Sr4Ta2O9 (P-3c1); r2SCANh; calculated band gap: 5.57 eV; vs experimental value: Sr4Ta2O9 (cubic): band gap = 4.81 eV (powder)
zincblende ZnS (F-43m); DFT (r2SCAN); share of the positive part of the expansion at 300 K that modes with a negative Grüneisen parameter cancel, by r2SCAN: 9 %; mean linear thermal expansion at 300 K in the full quasi-harmonic approximation by r2SCAN: 7.3 10⁻⁶/K; mismatch between 17 × 10⁻⁶/K and the mean linear thermal expansion at 300 K by r2SCAN: 9.89 10⁻⁶/K; vs experimental value: linear thermal expansion coefficient = 7 10⁻⁶/K (zincblende)
Hf2AlGe3 (Amm2); DFT (r2SCAN); volume: 17.6 Å³/atom
PbTi2O6 (C2/m); G0W0@r2SCAN, with spin-orbit coupling where it matters, averaged at 300 K, over all directions; mean electron mass by G0W0: 0.70 mₑ